First-principles data

- TiTaN2 [I41/amd], F trapped at a vacancy of N, F next to 3 Ta and 3 Ti and 12 N: DFT (r2SCAN) (remark: the real crystal is probably full of vacancies, unlike this ideal one) closest F-Ta contact 2.40 Å, closest F-Ti contact 2.42 Å, closest F-N contact 2.95 Å, off-center displacement of F from the vacancy at the nearest ideal N site 0.04 Å
- O-precovered Ru(0001) (0.25 ML, hcp sites, 2×2), C atom (in C2H5; bonded to 2 H and C, and to 2 Ru of the surface) of reacted ZnEt2 (split into C2H5Zn (on Ru) and C2H5 (on Ru)), coverage = 0.57/nm2: r2SCAN ΔSCF on r2SCAN+rVV10 geometries (remark: not checked against measurements; other products may be lower) core-level C 1s binding-energy shift (relative to C bonded to 2 H, C and Zn in gaseous ZnEt2, after adding the adsorbate-free surface's work function) -0.49 eV, initial-state part of the C 1s shift (relative to C bonded to 2 H, C and Zn in gaseous ZnEt2, after adding the adsorbate-free surface's work function) 2.44 eV, final-state (screening) part of the C 1s shift (relative to C bonded to 2 H, C and Zn in gaseous ZnEt2, after adding the adsorbate-free surface's work function) -2.93 eV
- hexagonal lanthana, Al_La–Hf_La, charge +1, C1 but nearly Cs symmetry, local vibrational mode: the highest of 5, mainly a stretch of O-Al: DFT (r2SCAN) (remark: its lab check passed, but had no case like this) Δω_harm (¹⁶O → ¹⁸O at an O site 1.81 Å from the defect Al) -26.7 1/cm
- a-HfO₂ (6.7 OH/nm²), C atom (in C8H25N4Zr; bonded to 3 H and N; one of 8 alike) of reacted Zr(NMe2)4 (turned into C8H25N4Zr (with H from the slab, on Hf and O)), coverage = 0.84/nm2: PBEsol ΔSCF on r2SCAN+rVV10 geometries (remark: not checked against measurements; one small patch, and a learned potential made the glass; other products may be lower) ΔBE C 1s vs. isolated Zr(NMe2)4 molecule (C bonded to 3 H and N, 8-atom average) -0.53 eV
- Ge vacancy with added 2 H near the interface of pseudomorphic Si0.5Ge0.5 on Si(001), z = 3.5 Å into Si₀.₅Ge₀.₅, with z = 0 at interface 1: HISS (remark: one site in one model; shallow levels aren't counted) thermodynamically stable charge state for EF at the Si₀.₅Ge₀.₅ valence band maximum 0.00 e, stable defect charge state at EF = EC of Si₀.₅Ge₀.₅ -1 e
- clean Pt(111), Cl atom (bonded to 3 Pt of the surface) of the adsorbed product of the step SiH2Cl2 → SiH2Cl* + Cl*, coverage = 0.94/nm2: RPBE ΔSCF on r2SCAN+rVV10 geometries (remark: its lab check passed, but had no case like this; the program warned about the relaxation's electronic state; the product may have lower forms) BE(Cl 2p3/2) relative to the Fermi edge with single-line experimental calibration 198.51 eV
- clean Co(0001), surface Co atom (bonded to 9 Co, and to C of the adsorbate; level with the adsorbate-free surface's top heavy atom; one of 2 alike) beside intact adsorbed C2H4, coverage = 1.19/nm2: r2SCAN on r2SCAN+rVV10 geometries ground-state partial charge on Co from Bader analysis 0.07 e, final-state Bader charge of Co, including the core-hole charge -0.04 e, local spin magnetic moment on Co in the ground state 1.78 μ_B, Co local spin moment in the core-ionized state 0.48 μ_B
- the aqueous half-reaction [Cu(H2P2O7)(H2O)5] + e⁻ ⇌ [Cu(H2P2O7)(H2O)2]⁻ + 3 H2O, ligand, in any protonation state: pyrophosphate: r2SCAN-D4/SMD//B3LYP-D4 with 12 explicit outer waters (remark: the method's mean absolute error on like measurements is 0.30 V) E°_red (vs. SHE) -0.06 V
- alpha-quartz GeO2 [P3121], F on O's site next to Y on Ge's site, charge -2: DFT (r2SCAN) (remark: such values missed their lab check) Ge 2p binding energy shift relative to defect-free bulk in the initial-state approximation (single atom 2.3 Å from the defect centre) -2.62 eV, initial-state O 1s core-level binding-energy shift relative to the perfect crystal (single atom 2.6 Å from the defect center, lower value of the 2 inequivalent sites at that distance) -2.43 eV, initial-state chemical shift of the oxygen 1s binding energy, referenced to the perfect lattice, for the atom with the higher value of 2 distinct kinds lying 2.6 Å from the centre of the defect -1.02 eV, Ge 2p binding energy shift relative to defect-free bulk in the initial-state approximation (single atom 2.9 Å from the defect centre) -1.12 eV, initial-state O 1s core-level binding-energy shift relative to the perfect crystal (single atom 2.9 Å from the defect center, lower value of the 2 inequivalent sites at that distance) -2.62 eV, initial-state chemical shift of the oxygen 1s binding energy, referenced to the perfect lattice, for the atom with the higher value of 2 distinct kinds lying 2.9 Å from the centre of the defect -2.48 eV
- ordered Hf₀.₅Zr₀.₅O₂ [Pc], S_O defect, O site, CN = 2 Hf + 1 Zr, ⟨d⟩ = 2.11 Å, M = 0 μB (q = +4) and 1 μB (q = +3), metastable geometry for q = +4: DFT (r2SCAN) (remark: it has rearranged away from the named sites; one charge is never the lowest (negative U); this method missed its lab check) (+4/+3) CTL above the VBM 0.97 eV, (+4/+3) CTL below the CBM 3.50 eV
- slab model of the monoclinic ZrO₂ (001) surface (P21/c, free-standing, 6 cation layers), 2×1, bare, 2 Dy for Zr and 1 O vacancy per cell (54 Å²), dopants in the cation layer just beneath the outermost one: LDA on r2SCAN+rVV10 geometries (remark: the same calculation in r2SCAN+rVV10 missed its lab check; includes a lasting rearrangement of the host; includes the doped film's leaving its phase with the dopants in the middle) E_seg of Dy from mid-film, negative = favorable -0.124 eV per Dy
- amorphous InGaZnO₄ quenched at 3 K/ps, In atom (bonded to 6 O; 2.72 Å from the defect) at interstitial H (charge -1; as a hydroxyl; nearest metals Zn at 2.5 Å, In at 2.6 Å, In at 2.7 Å, In at 2.7 Å and In at 2.7 Å): HSE06 on r2SCAN geometries (remark: such values missed their lab check, which had only other elements; a learned potential made the glass; metals trap two of the electrons, and in HSE06 such forms are almost never as stable as charge +1; includes a lasting rearrangement of the glass) C_Q (e²qQ/h) of ¹¹⁵In -144 MHz
- 4H-silicon carbide [P6₃mc], Os_Si defect, 4H polytype, charge +1, spin 1/2, on the quasi-cubic site of Si, about Cs symmetry, nucleus: C with 3 Si at 1.90 to 1.91 Å and 1 Os at 1.98 Å, 1.98 Å from the atom with the most spin, mean of 3 alike: hybrid DFT (HSE06) smallest-magnitude principal value of the ¹³C hyperfine tensor -3.92 MHz, intermediate-magnitude principal value of the ¹³C hyperfine tensor -14.5 MHz, principal ¹³C hyperfine coupling constant of largest magnitude -15.8 MHz, core-polarization correction to the ¹³C Fermi-contact hyperfine coupling -1.80 MHz
- rutile titania [P4₂/mnm], Re_Ti defect: DD-RSH-CAM (remark: spin-orbit coupling matters here, and is left out; less sure for a partly filled d or f shell) (+3/+2) CTL above the VBM 2.15 eV, (+3/+2) CTL below the CBM 1.97 eV
- fluorinated wurtzite-phase ZnO(101̄0) carrying 11.9 F/nm², reacted TaCl5 (split into Cl4Ta (on F, O and Zn) and Cl (on Zn)), coverage = 0.75/nm2: r2SCAN on r2SCAN+rVV10 geometries (remark: the surface is metastable, as it has a lower form; other products may be lower) adsorbate-induced vacuum level shift relative to the adsorbate-free surface -0.38 eV
- single gas-phase pair of neutral Os and Tl atoms, lowest-lying state found, measured from the free-atom dissociation limit: scalar-relativistic ωB97M-V (remark: not checked against measurements) interaction energy at a separation of 0.45 Å 8064.2 eV, interaction energy at a separation of 0.5 Å 5591.4 eV, interaction energy at a separation of 0.6 Å 2892.9 eV, interaction energy at a separation of 0.7 Å 1614.1 eV, interaction energy at a separation of 0.8 Å 940.4 eV, interaction energy at a separation of 0.9 Å 566.6 eV